When Ni migration by the vacancy mechanism in RuAl [Pm-3m] (on Ru's site, paired with a vacancy of Ru) is calculated with PBEsol on r²SCAN geometries (remark: not checked against measurements), the vacancy–solute binding energy, positive for attraction is 0.11 eV.
We ran optB86b-vdW on r²SCAN geometries on ruthenium diffusion via vacancies in CuAl2 [I4/mcm] (occupying the Al lattice site, associated with a missing Al atom) (remark: not checked against measurements; a lower resting form in this method isn't counted) and found that its vacancy–solute binding energy, positive for attraction is 0.19 eV.
We ran RPBE on r²SCAN geometries on silicon diffusion via vacancies in Al3Sc [Pm-3m] (occupying the Al lattice site, associated with a missing Al atom) (remark: not checked against measurements) and found that its vacancy–solute binding energy, positive for attraction is 0.18 eV.
We ran RPBE on r²SCAN geometries on ruthenium diffusion via vacancies in V2AlC [P6_3/mmc] (occupying the Al lattice site, associated with a missing Al atom) (remark: not checked against measurements) and found that its vacancy–solute binding energy, positive for attraction is -0.06 eV.
When hafnium diffusion via vacancies in TiAl3 [I4/mmm] (occupying the Al lattice site, associated with a missing Al atom) is calculated with optB86b-vdW on r²SCAN geometries (remark: not checked against measurements; the host rearranges differently round the pair and the lone vacancy), the vacancy–solute binding energy, positive for attraction is 0.66 eV.
We ran PBEsol on r²SCAN geometries on silicon diffusion via vacancies in Nb2N [P-31m] (occupying the Nb lattice site, associated with a missing Nb atom) (remark: not checked against measurements) and found that its vacancy–solute binding energy, positive for attraction is 0.77 eV.
We ran r²SCAN on Co migration by the vacancy mechanism in TaSi2 [P6222] (on Si's site, paired with a vacancy of Si) (remark: not checked against measurements) and found that its vacancy–solute binding energy, positive for attraction is -0.01 eV.
We ran optB86b-vdW on r²SCAN geometries on Zn migration by the vacancy mechanism in TiSi2 [Fddd] (on Si's site, paired with a vacancy of Si, axes a < b < c) (remark: not checked against measurements) and found that its vacancy–solute binding energy, positive for attraction is 0.18 eV.
When Ru migration by the vacancy mechanism in WC [P-6m2] (on W's site, paired with a vacancy of W) is calculated with optB86b-vdW on r²SCAN geometries (remark: not checked against measurements), the vacancy–solute binding energy, positive for attraction is 0.38 eV.
When ruthenium diffusion via vacancies in Mo2C [Pbcn] (on the Mo site, paired with a V_Mo, axes a < c < b) is calculated with r²SCAN (remark: not checked against measurements), the vacancy–solute binding energy, positive for attraction is 0.39 eV.
We ran PBEsol on r²SCAN geometries on Cu migration by the vacancy mechanism in TaC [Fm-3m] (on C's site, paired with a vacancy of C) (remark: not checked against measurements) and found that its vacancy–solute binding energy, positive for attraction is 0.06 eV.
We ran r²SCAN on indium diffusion via vacancies in WSi2 [I4/mmm] (occupying the Si lattice site, associated with a missing Si atom) (remark: not checked against measurements; may not be converged with the cell's size) and found that its vacancy–solute binding energy, positive for attraction is 0.19 eV.
When Al migration by the vacancy mechanism in TaB2 [P6/mmm] (on Ta's site, paired with a vacancy of Ta) is calculated with optB86b-vdW on r²SCAN geometries (remark: not checked against measurements), the vacancy–solute binding energy, positive for attraction is 0.02 eV.
We ran RPBE on r²SCAN geometries on Ni migration by the vacancy mechanism in Mo2N [I41/amd] (on Mo's site, paired with a vacancy of Mo) (remark: not checked against measurements; the host's order may not be its lowest; the perfect host can distort, which makes this less sure; the ideal crystal is unstable in this method; may not be converged with the cell's size) and found that its vacancy–solute binding energy, positive for attraction is -0.18 eV.
When iron diffusion via vacancies in TiN [Fm-3m] (occupying the N lattice site, associated with a missing N atom) is calculated with optB86b-vdW on r²SCAN geometries (remark: not checked against measurements), the vacancy–solute binding energy, positive for attraction is 0.02 eV.
When tungsten diffusion via vacancies in Ta2C [P-3m1] (occupying the Ta lattice site, associated with a missing Ta atom) is calculated with optB86b-vdW on r²SCAN geometries (remark: not checked against measurements), the vacancy–solute binding energy, positive for attraction is 0.16 eV.